First-principles data

r²SCAN run on Al₃La₁₀Ru in P6₃/mmc finished: n(La 5d) per atom summed over filled states = 2.2, occupied La 5d band center relative to the Fermi level = -1.25 eV, n(La 4f) per atom summed over filled states = 0.1, occupied La 4f band center relative to the Fermi level = -1.06 eV, n(Ru 4d) per atom summed over filled states = 7.4, occupied Ru 4d band center relative to the Fermi level = -2.25 eV
r²SCAN run on KPtTeO6 in P312 finished: n(Te 5p) per atom summed over filled states = 1.3, occupied Te 5p band center relative to the Fermi level = -5.74 eV, n(O 2p) per atom summed over filled states = 4.9, occupied O 2p band center relative to the Fermi level = -3.15 eV
r2SCAN+rVV10 run on AsHgP in Cm finished: n(Hg 5d) per atom summed over filled states = 9.9, occupied Hg 5d band center relative to the Fermi level = -7.55 eV, n(As 4s) per atom summed over filled states = 1.8, occupied As 4s band center relative to the Fermi level = -11.13 eV, n(As 4p) per atom summed over filled states = 3.5, occupied As 4p band center relative to the Fermi level = -3.99 eV
r2SCAN+rVV10 run on AuCa₃Sb in P2₁/m finished: n(Au 5d) per atom summed over filled states = 9.8, occupied Au 5d band center relative to the Fermi level = -4.93 eV, n(Sb 5s) per atom summed over filled states = 1.8, occupied Sb 5s band center relative to the Fermi level = -9.52 eV, n(Sb 5p) per atom summed over filled states = 4.9, occupied Sb 5p band center relative to the Fermi level = -2.65 eV
r²SCAN run on F₆Li₂O₂PSb in P1 finished: n(Sb 5s) per atom summed over filled states = 1.6, normalized first moment of the occupied Sb 5s projected density of states about the VBM = -5.28 eV, n(Sb 5p) per atom summed over filled states = 1.2, normalized first moment of the occupied Sb 5p projected density of states about the VBM = -3.81 eV, n(P 3p) per atom summed over filled states = 1.0, normalized first moment of the occupied P 3p projected density of states about the VBM = -5.61 eV
r²SCAN run on Pd₃Rh₃Ta₂ in Pmmm finished: n(Ta 5d) per atom summed over filled states = 3.7, occupied Ta 5d band center relative to the Fermi level = -3.46 eV, n(Rh 4d) per atom summed over filled states = 8.3, occupied Rh 4d band center relative to the Fermi level = -2.84 eV, n(Pd 4d) per atom summed over filled states = 9.2, occupied Pd 4d band center relative to the Fermi level = -3.68 eV
r2SCAN+rVV10 run on C8H20BiCuI5N in P-1 finished: n(I 5p) per atom summed over filled states = 5.4, normalized first moment of the occupied I 5p projected density of states about the VBM = -2.19 eV
r²SCAN run on GeIn₂PdSr in I4mm finished: n(Ge 4s) per atom summed over filled states = 1.5, occupied Ge 4s band center relative to the Fermi level = -8.34 eV, n(Ge 4p) per atom summed over filled states = 3.2, occupied Ge 4p band center relative to the Fermi level = -2.55 eV
r2SCAN+U run on A-site-ordered perovskite Cu₃Fe₄O₁₂Tb finished: n(Tb 5d) per atom summed over filled states = 1.2, normalized first moment of the occupied Tb 5d projected density of states about the VBM = -3.20 eV, n(Cu 3d) per atom summed over filled states = 9.1, normalized first moment of the occupied Cu 3d projected density of states about the VBM = -3.94 eV, n(Fe 3d) per atom summed over filled states = 5.6, normalized first moment of the occupied Fe 3d projected density of states about the VBM = -5.51 eV
r²SCAN run on Ti2Fe5SiB2 in P4/mbm finished: n(Ti 3d) per atom summed over filled states = 2.9, occupied Ti 3d band center relative to the Fermi level = -2.24 eV, n(Fe 3d) per atom summed over filled states = 7.0, occupied Fe 3d band center relative to the Fermi level = -2.03 eV, n(Si 3p) per atom summed over filled states = 3.0, occupied Si 3p band center relative to the Fermi level = -4.37 eV
r2SCAN+rVV10 run on C₂₄H₃₄CoN₂O₁₀ in P1̄ finished: n(C 2p) per atom summed over filled states = 2.6, normalized first moment of the occupied C 2p projected density of states about the VBM = -5.73 eV, n(O 2p) per atom summed over filled states = 4.7, normalized first moment of the occupied O 2p projected density of states about the VBM = -4.91 eV
r2SCAN+rVV10 run on C14H10ClN3Pt in C2/c finished: n(H 1s) per atom summed over filled states = 0.7, normalized first moment of the occupied H 1s projected density of states about the VBM = -6.62 eV, n(Cl 3p) per atom summed over filled states = 5.6, normalized first moment of the occupied Cl 3p projected density of states about the VBM = -2.38 eV